DFT results

Nb3B2H3 (space group Pmmn) | r2SCAN | volume per atom: 9 Å3/atom